LaPdGa in Pnma, orthorhombic by r²SCAN => density 8.03 g/cm³, energy above competing phases -27 meV/atom, cohesive energy 4.51 eV/atom, states at Fermi level 0.45 per eV per atom
GdPt2Sn in P6_3/mmc, hexagonal by r²SCAN => shear modulus 52 GPa, Young's modulus 138 GPa